## HgZn2SSe2 [Pm], Ga substituting for Zn (site 2 of 4), 1 in 8
DFT-PBEsol results
calculated energy gap between occupied and unoccupied states: 0.000 eV

## AgBiW₂O₈ [I4̄, no. 82], neutral interstitial hydrogen (Hᵢ), 24 atoms per supercell
DD-RSH-CAM results
calculated energy gap between occupied and unoccupied states: 2.559 eV
M_tot per cell: 1 μ_B
maximum local spin moment: 0.800 μ_B

## InAl₅AsSb₅ [P3m1, no. 156], cadmium on the aluminum site (CdAl) (site 1 of 5), on 1 of 20 sublattice sites
DFT-HSE06 results
calculated energy gap between occupied and unoccupied states: 0.000 eV

## AlB₂As₃ [P3m1, no. 156], neutral arsenic-on-aluminum antisite (AsAl), 54 atoms per supercell
DFT (LDA) results
calculated energy gap between occupied and unoccupied states: 0.171 eV

## PbSnSSe [R3m, no. 160]
DFT-PBEsol results
calculated energy gap between occupied and unoccupied states: 0.054 eV

## FrHPo [Amm2, no. 38]
DFT-r2SCAN results
calculated energy gap between occupied and unoccupied states: 0.000 eV

## Ga4P2AsSb [P2221], Ge substituting for P (site 1 of 2), 1 in 8
r2SCAN+D3(BJ)-ATM results
calculated energy gap between occupied and unoccupied states: 0.000 eV

## SnPtO₄ [P2/m, no. 10], antimony on the tin site (SbSn), on 1 of 4 sublattice sites
SCAN+rVV10 results
calculated energy gap between occupied and unoccupied states: 0.000 eV

## CdZn5O6 [Cm], N substituting for O (site 5 of 6), 8.33% N
DFT-r2SCAN results
calculated energy gap between occupied and unoccupied states: 0.000 eV

## LiSn2BiSe4 [P2/m], neutral Bi-on-Sn antisite (site 1 of 2), 32-atom cell
DFT-HSE06 results
calculated energy gap between occupied and unoccupied states: 0.000 eV

## Cd₅HgSe₅Te [Cm, no. 8], silver on the cadmium site (AgCd) (site 5 of 5), on 1 of 15 sublattice sites
DFT-PBEsol results
calculated energy gap between occupied and unoccupied states: 0.000 eV
calculated largest spacing between adjacent energy levels near the Fermi level: 0.216 eV

## Sb2VO5 [P-1], Bi substituting for Sb, 1 in 8
RS-DDH results
calculated energy gap between occupied and unoccupied states: 3.150 eV
M_tot per cell: 0.000 μ_B
maximum local spin moment: 0.998 μ_B

## In2Ga4AlSb7 [Imm2], neutral Ga-on-In antisite, 28-atom cell
DFT-PBEsol results
calculated energy gap between occupied and unoccupied states: 0.000 eV

## Cs₂LiTlCl₆ [Fm3̄m, no. 225], lead on the lithium site (PbLi), on 1 of 4 sublattice sites
DFT-HSE06 results
calculated energy gap between occupied and unoccupied states: 0.000 eV

## ordered Ga₀.₅Al₀.₅Te₀.₅Se₀.₅ [P3m1, no. 156], neutral aluminum vacancy (VAl) (site 3 of 4), 48 atoms per supercell
HSE06+D3(BJ) results
calculated energy gap between occupied and unoccupied states: 0.000 eV
maximum local spin moment: 0.092 μ_B

## FeSi-type CoSi, silver on the silicon site (AgSi), Ag doping level: 12.5%
DFT-PBEsol results
calculated energy gap between occupied and unoccupied states: 0.000 eV

## Ge3Si [P3], Sb substituting for Si (site 1 of 3), 11.1% Sb
GFN1-xTB (tight binding) results
calculated energy gap between occupied and unoccupied states: 0.000 eV

## Ag₂CuPTe₄ [I4̄, no. 82], neutral silver vacancy (VAg) (site 2 of 2), 32 atoms per supercell
DFT-r2SCAN results
calculated energy gap between occupied and unoccupied states: 0.000 eV

## MgHgCdTe₃ [P3m1, no. 156], aluminum on the mercury site (AlHg) (site 2 of 2), on 1 of 6 sublattice sites
PBE0 results
calculated energy gap between occupied and unoccupied states: 0.000 eV

## MnB₂GeO₆ [R3̄, no. 148], silicon on the boron site (SiB), on 1 of 8 sublattice sites
GW (G0W0 from r2SCAN) results
calculated energy gap between occupied and unoccupied states: 2.097 eV

## stannite Cu2CdGeSe4 [I-42m], Sn substituting for Cu, 1 in 8
DFT-HSE06 results
calculated energy gap between occupied and unoccupied states: 0.000 eV

## chalcopyrite CdGeAs₂ [I4̄2d, no. 122], molybdenum on the cadmium site (MoCd), on 1 of 8 sublattice sites
DFT-r2SCAN results
calculated energy gap between occupied and unoccupied states: 0.015 eV

## pyrite-type PdN₂ [Pa3̄, no. 205], arsenic on the palladium site (AsPd), on 1 of 16 sublattice sites
DFT-HSE06 results
calculated energy gap between occupied and unoccupied states: 0.000 eV

## ordered Zn₂Sn₀.₅Ge₀.₅O₄ [C2/m, no. 12], neutral germanium-on-zinc antisite (GeZn) (4-fold site), 28 atoms per supercell
DFT (LDA) results
calculated energy gap between occupied and unoccupied states: 0.000 eV

## CsAlC₂O₆ [R3̄, no. 148], neutral aluminum self-interstitial (Alᵢ), 40 atoms per supercell
DFT-r2SCAN results
calculated energy gap between occupied and unoccupied states: 1.589 eV

## In₆Ga₆PN₉As₂ [Pm, no. 6], near configuration
DFT-PBEsol results
calculated energy gap between occupied and unoccupied states: 0.000 eV

## In8P5Sb3 [Pm], neutral Sb-on-In antisite (site 6 of 8), 32-atom cell
DFT (LDA) results
calculated energy gap between occupied and unoccupied states: 0.000 eV

## ordered Sn₀.₂₅Si₀.₂₅Ge₀.₅ [Pmc2₁, no. 26]
DFT-r2SCAN results
calculated energy gap between occupied and unoccupied states: 0.067 eV

## atokite (Pd₃Sn), gallium on the tin site (GaSn), on 1 of 8 sublattice sites
DFT-HSE06 results
calculated energy gap between occupied and unoccupied states: 0.000 eV

## Bi₂MoO₆ [P4₂/mnm, no. 136], tin on the bismuth site (SnBi), Sn doping level: 25%
DFT-HSE06 results
calculated energy gap between occupied and unoccupied states: 0.000 eV

## CuAu-type CuInS₂, oxygen on the sulfur site (OS), on 1 of 16 sublattice sites
DFT (LDA) results
calculated energy gap between occupied and unoccupied states: 0.028 eV

## ordered HgSe₀.₇₅Te₀.₂₅ [Pmn2₁, no. 31]
DFT (LDA) results
calculated energy gap between occupied and unoccupied states: 0.015 eV